BaHSBr (P63mc, hexagonal), on the lattice of BaHSI / r2SCAN+D3(BJ)-ATM / lowest zone-center optical phonon frequency (negative if imaginary) 27.48 cm-1 / direction-averaged optical dielectric constant 2.865 / directionally averaged long-wavelength refractive index 1.693 / extraordinary minus ordinary refractive index -0.088
gallium arsenide GaAs (P42/mnm, tetragonal) / SCAN0 / calculated minimum direct band gap 2.137 eV [experiment: GaAs (F-43m): band gap 1.4 eV (300 K)]
ZrSnS2Se2 (P-3m1, trigonal) / r2SCAN+rVV10 / volume 24.2 Å3/atom
copper indium gallium telluride Cu2InGaTe4 (I-4, tetragonal) / HSE06 / lattice constant a 6.155 Å / lattice parameter c 12.29 Å / ρ_calc 5.862 g/cm^3 / ⟨d_NN⟩ 2.632 Å / average distance between Cu and its 4 nearest neighbours 2.607 Å
indium aluminum phosphide InAl2P3 (I-4m2, tetragonal), -1% biaxial strain in the (001) plane / PET-OMat-S (machine-learned potential) / volume 22.3 Å3/atom
Sr2Fe2OSe2F2 (I4/mmm), at 12 GPa / OFR2 / magnetic moment 0.78 μB per atom
Sn3BiSbSe6 (P312, trigonal) / PET-OMAD-S (machine-learned potential) / modulus of rigidity (Hill average) 18.26 GPa / E_VRH 47.76 GPa / maximum phonon frequency at Γ (simulation cell) 168.2 cm-1 / VRH Poisson's ratio 0.308 / polycrystalline longitudinal sound velocity 3.250 km s⁻¹ / S-wave velocity of the polycrystalline material 1.712 km s⁻¹
Mg3ZnSi2O8 (Cm), +3% uniaxial strain along [001], other dimensions held / RS-DDH / calculated bandgap energy 6.56 eV
Nb-Co-Ag compound NbCoAg (P63/mmc, hexagonal) / r2SCAN (remark: without LO-TO splitting) / ω_max(Γ) 231 cm-1
sodium lithium iridium bromide Na2LiIrBr6 (P-3m1, trigonal) / r2SCAN / ΔH_f -1.25 eV atom⁻¹
magnesium gallium oxide Mg3Ga2O6 (R3m, rhombohedral) / PBEsol+D3(BJ) / volume 10.9 Å3/atom
potassium magnesium cadmium phosphide KMg2Cd2P3 (R-3m, rhombohedral) / LDA / volume 22.7 Å3/atom